Computed values

With ωB97M-V/SMD//B3LYP-D4, we obtain for Si-O bond breaking by H2O in the water-solvated Si(OH)2F-OSiH3 cluster model of SiO2 (6 further explicit waters, in pure water, associative path) (remark: this method missed its lab check) a Gibbs energy of the reactant complex relative to the separated reactants (25 °C) of 11.4 kJ/mol, a Gibbs energy of the first transition state relative to the separated reactants (Si-O forms, 25 °C) of 36.7 kJ/mol, a Gibbs energy of the first intermediate relative to the separated reactants (adduct, 25 °C) of 30.9 kJ/mol, a Gibbs energy of the second intermediate relative to the separated reactants (adduct, 25 °C) of 46.7 kJ/mol, a Gibbs energy of the third intermediate relative to the separated reactants (adduct, 25 °C) of 48.0 kJ/mol and a Gibbs energy of the product complex relative to the separated reactants (25 °C) of 21.8 kJ/mol.
Calculations on the etch step (*Si)Si(OH)3 + H2O(g) + H2O(g) → *SiH + H2O(g) + Si(OH)4(g) (H2O breaking the last Si-Si back bond, with a second H2O as the proton's relay; once the site has reacted with 2 H2O) on H-terminated Si(110) (one H per surface Si atom) (1.25 nm² cell) with RPBE//r²SCAN+rVV10 (remark: r2SCAN+rVV10 missed its lab check on barriers; a lower path may exist; in some methods the barrier is that of a needless saddle; the relay never takes the proton) yield an activation barrier (from the adsorbed state) of 1.39 eV, a transition-state energy (relative to the separated reactants) of 0.94 eV and an overall barrier (largest rise from any state to a later one, desorption included) of 1.39 eV.